Compound	Case	Theory	Remark	Electron affinity χ [eV]
nickel(II) bromide	freestanding sheet, two layers, turned 180°, Br over a deeper Br	rSCAN	-	4.9
cadmium bromide	freestanding sheet, two layers, turned 180°, Br over Br	rev-vdW-DF2	-	4.4
molybdenum disulphide	freestanding sheet	HSE06 hybrid DFT	-	4.0
hafnium disulfide	freestanding sheet	PBE+D3(BJ)	-	5.1
cadmium fluoride	freestanding sheet, two layers, parallel, F over F	DFT-LDA	-	5.8
gallium selenide	freestanding sheet, two layers, turned 180°, Se over Se	PBE+D3(BJ)	-	3.9
BiSbTe3	freestanding sheet, two layers, parallel, Te over Te	DFT-LDA	-	4.6
indium monotelluride	freestanding sheet	PBE+D3(BJ)	-	3.8
ZrSSe	sheet, two layers, turned 180°, Se over S	HSE06 hybrid DFT	doubtful	5.0
Sb2SeTe2	freestanding sheet	MS2	doubtful	4.6
platinum diselenide	freestanding sheet, two layers, parallel, Se over Pt	PW91	-	4.6
zirconium disulfide	freestanding sheet, two layers, turned 180°, S over a deeper S	PBE+D3(BJ)	-	5.3
Ga2SeS	sheet, two layers, parallel, S over Se	PBE+D3+SOC	doubtful	3.7
BiSbSe2Te	freestanding sheet	PBEsol+D3(BJ)	-	4.6
InGaS2 (indium gallium sulfide)	freestanding sheet, two layers, turned 180°, S over a hollow	PBE+D3(BJ)	doubtful	4.2
Bi2SSe2	freestanding sheet	PBE+D3(BJ)	-	5.0